Calculated properties

| Formula | Space group | observed | Functional | Remark | Result |
|---|---|---|---|---|---|
| Cs2PtC2 | P-3m1 | - | DD-RSH-CAM with spin-orbit coupling | - | computed energy by which the lowest direct gap exceeds the band gap with the DD-RSH-CAM functional 0.06 eV |
| Cd15Be8PdO24(13-1) slab | P1 | - | DFT (r2SCAN) | may be polar | specific surface energy 0.91 J m-2 |
| GdCuW2O8 | P-1 | - | r2SCAN+U | - | crystal density 7.89 g/cm^3; decomposition energy ΔE_d (compound minus competing phases) 23 meV/atom |
| BiScTe3 | R3m | - | DFT (r2SCAN) | - | splitting between the spin-up and spin-down conduction band minima 0.00 eV; CB to CB+1 separation ΔE at the CBM k-point 0.70 eV; minimum VB1–VB2 splitting over states near the VBM 0.45 eV; smallest principal effective mass of holes 0.27 m₀; highest hole effective mass in any crystal direction 0.31 m₀; splitting between the spin-up and spin-down valence band maxima 0.00 eV |
| Co2Ni7 | P-31m | - | DFT (r2SCAN) | - | lowest E_f (antisite pair) -0.02 eV |
| SnSe2(110) slab | I-42d | SnSe2 (P-3m1): electron affinity 5.18 eV (n-type) | r2SCAN+rVV10 | - | VBM depth below vacuum (semi-local functional) 5.89 eV; electron affinity E_ea calculated with a semilocal XC functional 4.40 eV |
| Er2Zr3Sn4 | P63/mcm | - | DFT (r2SCAN) | - | formation energy per atom -0.62 eV per atom |
| wolframite NiWO4 | - | formation enthalpy -270.9 kcal/mol (298 K) | r2SCAN+rVV10 | - | formation energy per atom -2.03 eV per atom |
| Cd8Zn23FeTe32 | P-42m | - | r2SCAN+rVV10 | - | bulk modulus K 49 GPa |
| Pt9Ag17Si(0001) slab | R3m | - | DFT (r2SCAN) | - | specific surface energy 1.00 J m-2 |
| Nb2Cr2C3(201) slab | C2/m | - | r2SCAN+rVV10 | - | vacuum work function 3.94 eV |
| γ-TiAl(001) slab | P4/mmm | - | DFT (r2SCAN) | - | specific surface energy 2.33 J m-2 |
| Cu2HgSnTe4 | I-4 | - | r2SCAN+rVV10 | - | volume 29.7 Å^3/atom |
| Mg3In2O6 | Pmc21 | - | DFT (r2SCAN) | - | formation energy per atom -2.35 eV per atom |
| CuBC4N4(110) slab | P-43m | - | DFT (r2SCAN) | - | r2SCAN molecular adsorption energy of H2 -0.11 eV |
| Zr4CuP(211) slab | P4/mcc | - | DFT (r2SCAN) | - | vacuum work function 3.92 eV |